First-principles data

With Boltzmann equation in r2SCAN, we obtain for Sr6ScGa(BO3)6 (R-3) a relative coherence contribution to the lattice thermal conductivity at room temperature (BTE, r2SCAN) of 15.53 %, a ratio of maximum to minimum directional lattice thermal conductivity at room temperature from the Boltzmann transport equation with the r2SCAN functional of 1.34, a κ_lat along the lowest-conductivity axis (T = 300 K, BTE, r²SCAN) of 2.39 W m-1 K-1, a mean relative phonon linewidth at room temperature (BTE, r2SCAN) of 2.16 % and an average lattice thermal conductivity at room temperature (r2SCAN) of 2.67 W m-1 K-1.